Calculated properties

formula	symmetry	functional	E_f [eV/atom]
Ca2PtSn	Cmc21	MACE-MPA-0 (machine-learned potential)	-0.82